DFT results

| Crystal | Symmetry | Functional | Average volume per atom [A^3/atom] |
|---|---|---|---|
| SrInSiH | P-3m1 | r2SCAN+rVV10 | 21.2 |
| Hf2Ni2Pb | Cmmm | r2SCAN meta-GGA | 17.8 |